First-principles data

When YF3 (Pm-3m, no. 221) is calculated with r2SCAN+rVV10, the magnetic moment is 0.00 μB per atom.
When CsMnTe2 (I-4m2) is calculated with PBE, the volume is 37.9 Å³ per atom.
When CsBaNiO3 (P21/m) is calculated with r2SCAN+U, the magnetic moment is 0.00 μB per atom.
We ran r2SCAN on La2MnH7 (R-3m, no. 166) and found that its volume is 14.5 Å³ per atom.